First-principles data

Crystal  Symmetry  Theory  ω_LO,max [cm⁻¹]
fresnoite-type K2V3O8  -  r2SCAN+U and HSE06  1050
Rb3NpO4(OH)2·3H2O  C2/c, No. 15  DFT (r2SCAN)  3653
Cd2SnGeP4  I-4, No. 82  DFT (r2SCAN)  377
Rb2SeCl6  Fm-3m  r2SCAN and r2SCAN+rVV10  321
maricite-type NaFePO4  -  r2SCAN+U and HSE06  1150
CuGaAl4Se8  P-42m  DFT (r2SCAN)  424
CsAuS  Cmcm, No. 63  r2SCAN and r2SCAN+rVV10  340
La3VO5(OH)3  P2_1/m, No. 11  r2SCAN+U and HSE06  3767